Compound & Space group & Case & Method & Remark & Result \\
\hline
SbNbF$_{8}$ & C2/m, #12 & - & PET-MAD-S 1.6 (machine-learned potential) & doubtful: it includes the strain energy of another functional's geometry & enthalpy of formation -2.78 eV/atom \\
Al$_{3}$P$_{2}$As & P3m1, #156 & (0001)-plane biaxial strain: -1.6% & GFN1-xTB (tight binding) & - & V/N 21.0 A^3/atom \\
CuZnGaSb$_{2}$ & Pmmm, #47 & - & r2SCAN & doubtful: it includes the strain energy of another functional's geometry & enthalpy of formation 0.23 eV/atom \\
SnSi$_{3}$C$_{2}$Ge$_{2}$ & Cmm2, #35 & at a pressure of 5 GPa & PET-OMat-S (machine-learned potential) & - & V/N 15.9 A^3/atom \\